Computed values

| Compound | Space group | Functional | Enthalpy of formation [eV atom⁻¹] |
|---|---|---|---|
| CsB2F7 | Fdd2 | DFT (PBE) | -2.9 |
| CsB₂AsO₆ | Ima2 | r²SCAN+rVV10 | -2.1 |